{"compound": "α-cristobalite SiO2(101) with 4.9 single silanols per nm²", "system": "reaction O-Co(MeCp)* + H2O → O-Co(OH)* + MeCpH (co-reactant's ligand exchange; following O-H* + Co(MeCp)2 → O-Co(MeCp)* + MeCpH; the grafted Co is bonded to one O and one OH of the surface), 1.63 nm² cell", "method": "r2SCAN+rVV10", "remark": "not checked against measurements; the reference surface relaxed to a lower form", "E_ads before reaction (negative = bound) [eV]": -0.85, "reaction energy after desorption of the gaseous product, relative to the separated reactants [eV]": 0.74, "energy of reaction from isolated reactants to isolated products, at the best site identified [eV]": 0.68, "product-complex energy relative to the separated reactants (products adsorbed, not yet desorbed) [eV]": -0.56, "energy required to desorb the gaseous product [eV]": 1.30}